Q: What does hybrid DFT (HSE06) give for a Nb_Hf center in orthorhombic-I HfO₂?
A: The charge-state transition level (1+/0) referenced to the VBM is 3.66 eV, the charge-state transition level (1+/0) under the CBM is 2.31 eV, the charge-state transition level (0/1-) referenced to the VBM is 4.34 eV and the charge-state transition level (0/1-) under the CBM is 1.63 eV.

Q: What does r2SCAN with HSE06 band edges give for a Liᵢ center in Na₂Li(NH₂)₃ (P4₂/m)?
A: The charge-state transition level (1+/0) referenced to the VBM is 3.96 eV and the charge-state transition level (1+/0) under the CBM is 0.03 eV.